DFT results

Compound & Space group & Case & Method & Remark & Result \\
\hline
ordered Ga$_{0.75}$Al$_{0.25}$N & Cm, no. 8 & native gallium interstitial (Ga$_{i}$) & r2SCAN with HSE06 band edges & - & E(3+/+) - E$_{VBM}$ 2.51 eV; E$_{CBM}$ - E(3+/+) 1.22 eV \\
Cd$_{2}$HgTe$_{2}$Se & Cmc2$_{1}$, no. 36 & mercury vacancy (V$_{Hg}$) & DD-RSH-CAM & - & E(2+/0) - E$_{VBM}$ 0.33 eV \\
α-Al2O3 & R-3c & Cl on O's site next to Hf on Al's site & HSE06 & - & E(2+/+) - E$_{VBM}$ 6.02 eV; E$_{CBM}$ - E(2+/+) 2.09 eV \\
Sr$_{2}$Sb$_{2}$O$_{2}$Se$_{3}$ & C2/m, no. 12 & substitutional fluorine impurity at the selenium site (F$_{Se}$), site 4i at 0.37 0 0.3 & HSE06 & By its imaginary polar vibration the perfect crystal would distort at 0 K, and these numbers are for the undistorted form & E(+/-) - E$_{VBM}$ 0.59 eV; E$_{CBM}$ - E(+/-) 0.57 eV \\
TiZrPb$_{2}$O$_{6}$ & R3m, no. 160 & interstitial tungsten atom (W$_{i}$) & r2SCAN with HSE06 band edges & further charges may be stable & E(2+/0) - E$_{VBM}$ 2.83 eV; E$_{CBM}$ - E(2+/0) 1.06 eV; E(0/-) - E$_{VBM}$ 3.20 eV; E$_{CBM}$ - E(0/-) 0.69 eV; E(-/2-) - E$_{VBM}$ 3.44 eV; E$_{CBM}$ - E(-/2-) 0.45 eV \\
NbGaO$_{4}$ & C2/m, no. 12 & antisite niobium on the gallium sublattice (Nb$_{Ga}$) & r2SCAN with HSE06 band edges & further charges may be stable & E(2+/+) - E$_{VBM}$ 3.89 eV; E$_{CBM}$ - E(2+/+) 1.23 eV; E(+/0) - E$_{VBM}$ 4.33 eV; E$_{CBM}$ - E(+/0) 0.79 eV; E(0/-) - E$_{VBM}$ 4.74 eV; E$_{CBM}$ - E(0/-) 0.38 eV \\
ZnBeGe$_{2}$As$_{4}$ & I-42m, no. 121 & arsenic vacancy (V$_{As}$) & HSE06 & - & E(+/0) - E$_{VBM}$ 0.36 eV; E$_{CBM}$ - E(+/0) 0.10 eV \\
ZrCuKSe$_{3}$ & Cmcm, no. 63 & zirconium vacancy (V$_{Zr}$) & HSE06 & - & E(0/4-) - E$_{VBM}$ 0.30 eV; E$_{CBM}$ - E(0/4-) 0.71 eV \\
3C-SiC & - & substitutional barium impurity at the silicon site (Ba$_{Si}$) & HSE06 & - & E(2+/+) - E$_{VBM}$ 0.79 eV; E$_{CBM}$ - E(2+/+) 1.44 eV; E(+/0) - E$_{VBM}$ 1.31 eV; E$_{CBM}$ - E(+/0) 0.92 eV; E(0/-) - E$_{VBM}$ 1.76 eV; E$_{CBM}$ - E(0/-) 0.47 eV \\
zinc-blende GeSi & F-43m & La on Si's site & HSE06 & further charges may be stable & E(+/0) - E$_{VBM}$ 0.43 eV; E$_{CBM}$ - E(+/0) 0.67 eV; E(0/-) - E$_{VBM}$ 0.49 eV; E$_{CBM}$ - E(0/-) 0.61 eV \\
HgCu$_{2}$SiTe$_{3}$S & Cm, no. 8 & tellurium vacancy (V$_{Te}$), site 2a at 0.64 0 0.19 & DD-RSH-CAM & further charges may be stable & E(2+/0) - E$_{VBM}$ 0.03 eV; E$_{CBM}$ - E(2+/0) 0.93 eV; E(0/-) - E$_{VBM}$ 0.66 eV; E$_{CBM}$ - E(0/-) 0.30 eV \\
Sn$_{7}$Ti$_{3}$O$_{20}$ & Cmmm, no. 65 & substitutional niobium impurity at the titanium site (Nb$_{Ti}$), site 4l at 0 0.5 0.3 & r2SCAN with HSE06 band edges & further charges may be stable & E(+/0) - E$_{VBM}$ 3.03 eV; E$_{CBM}$ - E(+/0) 0.68 eV \\
Cu2TiTe3 & C2/m & Cu on Ti's site & HSE06 & further charges may be stable & E(2-/3-) - E$_{VBM}$ 0.38 eV; E$_{CBM}$ - E(2-/3-) 0.02 eV \\
orthorhombic SnMgN$_{2}$ & - & substitutional carbon impurity at the nitrogen site (C$_{N}$), site 4a at 0.08 0.62 0.38 & HSE06 & - & E(0/-) - E$_{VBM}$ 1.59 eV; E$_{CBM}$ - E(0/-) 0.69 eV \\
GaZnCuSe$_{3}$ & Cm, no. 8 & copper vacancy (V$_{Cu}$) & DD-RSH-CAM & - & E(0/-) - E$_{VBM}$ 0.47 eV; E$_{CBM}$ - E(0/-) 1.26 eV \\
Al$_{3}$NO$_{3}$ glass & - & interstitial copper atom (Cu$_{i}$), mean over sites & HSE06 & this method failed its lab check in oxides; a learned potential made the glass & E(+/-) - E$_{VBM}$ 3.73 eV; E$_{CBM}$ - E(+/-) 0.84 eV \\
ordered In$_{0.875}$Al$_{0.125}$As & F-43m, no. 216 & native indium interstitial (In$_{i}$) & r2SCAN+rVV10 with HSE06 band edges & further charges may be stable & E(3+/2+) - E$_{VBM}$ 0.47 eV; E$_{CBM}$ - E(3+/2+) 0.23 eV; E(2+/+) - E$_{VBM}$ 0.56 eV; E$_{CBM}$ - E(2+/+) 0.13 eV; E(+/0) - E$_{VBM}$ 0.69 eV; E$_{CBM}$ - E(+/0) 0.00 eV \\
fergusonite NbYO$_{4}$ & C2/c, no. 15 & substitutional tungsten impurity at the niobium site (W$_{Nb}$) & r2SCAN with HSE06 band edges & - & E(+/0) - E$_{VBM}$ 4.09 eV; E$_{CBM}$ - E(+/0) 1.15 eV; E(0/-) - E$_{VBM}$ 4.76 eV; E$_{CBM}$ - E(0/-) 0.48 eV \\
amorphous Nb2O5 & - & interstitial H, mean over sites & HSE06 & this method failed its lab check; a learned potential made the glass; the carrier often lies away from the defect & E(0/-) - E$_{VBM}$ 3.99 eV; E$_{CBM}$ - E(0/-) 0.32 eV; E(+/-) - E$_{VBM}$ 3.99 eV; E$_{CBM}$ - E(+/-) 0.32 eV \\
ScY$_{2}$N$_{3}$ & P-3m1, no. 164 & yttrium vacancy (V$_{Y}$) & r2SCAN with HSE06 band edges & - & E(3+/2+) - E$_{VBM}$ 0.30 eV; E$_{CBM}$ - E(3+/2+) 0.69 eV \\
BaSb$_{2}$O$_{6}$ & P-31m, no. 162 & substitutional molybdenum impurity at the antimony site (Mo$_{Sb}$) & r2SCAN with HSE06 band edges & - & E(0/-) - E$_{VBM}$ 4.59 eV; E$_{CBM}$ - E(0/-) 0.23 eV \\
CrO$_{3}$ & Ama2, no. 40 & oxygen vacancy (V$_{O}$), site 4b at 0.25 0.28 0.13 & HSE06 & further charges may be stable & E(+/0) - E$_{VBM}$ 1.59 eV; E$_{CBM}$ - E(+/0) 1.82 eV \\
monoclinic Nb$_{2}$SrO$_{6}$ & - & native oxygen interstitial (O$_{i}$) & r2SCAN with HSE06 band edges & - & E(+/0) - E$_{VBM}$ 1.27 eV; E$_{CBM}$ - E(+/0) 3.26 eV \\
SnSr$_{3}$As$_{4}$ & Pnma, no. 62 & substitutional silicon impurity at the arsenic site (Si$_{As}$), site 8d at 0.13 0.53 0.96 & HSE06 & - & E(+/0) - E$_{VBM}$ 0.10 eV; E$_{CBM}$ - E(+/0) 1.04 eV; E(0/-) - E$_{VBM}$ 0.29 eV; E$_{CBM}$ - E(0/-) 0.85 eV \\